First-principles data

FeCo4Ni4 [I4/mmm] by r²SCAN => average DOS within approximately ±0.4 eV of the Fermi level 0.943 states/eV per atom, spin polarisation of the electronic states near the Fermi level -71.69 %, max. atomic spin moment ms 3.006 μB
Ti2MoRu [P4/mmm], neutral molybdenum-on-titanium antisite defect, 32-atom cell by r²SCAN => mean radial displacement of the defect's first coordination shell (positive outward) 0.000 Å, displacement d_max of the most displaced host atom 0.027 Å
Ga4N3As [Cm] by LDA (remark: doubtful: it includes the strain energy of another functional's geometry) => formation energy per atom -0.4 eV/atom
Ta2Ni3 (100) [P4/nmm], 4.7 Å film by BLYP => average DOS within approximately ±0.2 eV of the Fermi level 1.264 states/eV per atom
ramsdellite TiO2 [Pnma], In substituting for Ti, 1 in 8 by AM05 (remark: doubtful) => total spin magnetic moment of the cell 0.344 μB, max. atomic spin moment ms 0.064 μB
Zr2PdSb3 [P-4m2], neutral zirconium-on-antimony antisite defect (5-fold site), 24-atom cell, from the pure elements by LDA (remark: doubtful: it includes the strain energy of another functional's geometry) => E_form 2.2 eV
ZrSnPtS6 [Cm], neutral zirconium vacancy defect, 36-atom cell, from the pure elements by rVV10 => E_form 7.3 eV
ordered Mg0.8Zn0.2Cu (110) [P4/mmm], 4.4 Å film by r²SCAN => ⟨dNN⟩ 2.540 Å, vertical distance between the film's topmost and bottommost nuclei 3.181 Å, shortest interatomic distance 2.496 Å
LiBa2PtO6 [Fm-3m], neutral Ba vacancy, 40-atom cell, from the pure elements by r²SCAN => E_form 9.9 eV
HfV4W4 [Imm2] by PET-MAD-S 1.6 (machine-learned potential) => Voigt–Reuss–Hill shear modulus 68.93 GPa, E_Hill 184.1 GPa, highest phonon frequency at q = 0 for the cell used in the calculation 292.1 cm⁻¹, energy relative to the composition-weighted average of Hf5W4 and V5W4 in their I4/mmm forms 19.71 meV/atom, νH 0.335, longitudinal sound velocity vl (polycrystalline) 4.563 km s⁻¹
ZrWMoN2 [Cc], (010) surface, 10.4 Å film by PBEsol+DMFT => computed band gap 0.0 eV
HfSnSe2Te2 (100) [C2/m], 12.5 Å film by LDA => computed band gap 0.0 eV
Y2Al3Si2 (100) [C2/m], 19.8 Å film by PET-MAD-S 1.6 (machine-learned potential) => specific surface energy 1.2 J/m^2
BaZn (10-10) [P63/mmc], 12.0 Å film by r2SCAN+SOC => WF 2.5 eV
GaAl2AsSb2 [Cm] by r²SCAN => conduction-band effective mass 0.20 m₀
Pd5In6 [C2/m], neutral palladium vacancy defect (site 2 of 3), 33-atom cell, Pd-rich by r²SCAN => E_form 1.1 eV
Fr2Se3 [Cmc21] by r2SCAN+D3(BJ) => conduction-band effective mass 0.50 m₀
Sc6Ge2PS3 [P-1] by optPBE-vdW => average DOS within approximately ±0.4 eV of the Fermi level 0.266 states/eV per atom
Li2MgCoF6 [R3], substitutional lead impurity at the lithium site (6-fold site), 1 in 8 by SOGGA11-X (remark: doubtful) => computed max. energy gap near EF 3.813 eV
Ba3Zr2PbO9 [P-3m1], substitutional scandium impurity at the zirconium site, 1 in 6 by r²SCAN => energy of substitution 2.8 eV
V4Co5 [I4/mmm], (100) surface, 7.6 Å film by GAM => WF 3.9 eV
RbLiCdS2 [C2/m] by vdW-DF-cx => computed max. energy gap near EF 1.904 eV, computed HOMO-LUMO gap 1.904 eV
TaAsTe (001) [Immm], 19.3 Å film by PET-OMAD-S (machine-learned potential) => specific surface energy 1.2 J/m^2
ScSe2, substitutional zirconium impurity at the scandium site in a sheet, 1 in 12 by r²SCAN => ionisation energy 5.9 eV